Mo(110) with half a monolayer of O adsorbed at three-fold hollows in a (2×1) pattern, N atom (in C8H24N4Ta; bonded to 2 C and Ta; one of 3 alike) of reacted Ta(NMe2)5 (split into C8H24N4Ta (on Mo and O) and C2H6N (on Mo)), 0.89 nm⁻² coverage / r2SCAN on r2SCAN+rVV10 geometries (remark: other products may be lower) / ground-state Bader charge of N: -1.23 e / full span of initial-state N 1s XPS shifts within the set of like atoms (highest − lowest): 0.22 eV
amorphous phase of SiO₂, reaction Si-O + H2S → Si-SH + H-O of one molecule with one Si-O bond, site selected as typical, Si–O distance 1.62 Å, first shell of 4 O for the attacked Si and 2 Si for the leaving O, Si–O–Si = 128° / r2SCAN+rVV10 (remark: this method missed its lab check on reaction energies; a learned potential made the glass) / product-state energy with the free molecule plus empty glass as the zero of energy (negative = more stable): 1.35 eV
Cu (Fm-3m), Pb on Cu's site at the intrinsic stacking fault on (111) / DFT-r2SCAN / Bader charge of Pb at the site nearest the fault plane: 0.12 e / distance between lead and its closest atom, for Pb on the site nearest the fault plane: 2.632 angstrom / net atomic charge of Pb from Bader analysis, far from the fault: 0.12 e / Pb nearest-neighbour distance far from the fault plane: 2.632 angstrom / V_rel (far from the fault): 14.3 Å^3
monoclinic ZrO₂, Mg on the Zr site (Mg(Zr)), charge 0, atom: O with 1 O at 1.49 Å, 1 Mg at 2.06 Å and 1 Zr at 2.22 Å, 2.1 Å from the defect / DFT-r2SCAN / ground-state Bader charge of O: -0.75 e / O Bader charge variation ΔQ with respect to the perfect lattice: 0.55 e